DFT-r2SCAN predicts that beryllium aluminium silicate (Be3Al2Si6O18) (P6/mcc, no. 192) has a bulk modulus K of 186 GPa. Experimentally, it has a bulk modulus of 181 GPa (beryl, 298 K, adiabatic, isotropic average).
DFT-r2SCAN gives CuPd5Sb (P4/mmm, no. 123) a bulk modulus K of 154 GPa.
DFT-r2SCAN predicts that pyrochlore Hg2O7Os2 has a bulk modulus K of 192 GPa.
DFT-r2SCAN gives Ge4Pt3 (C2/m, no. 12) a bulk modulus K of 129 GPa.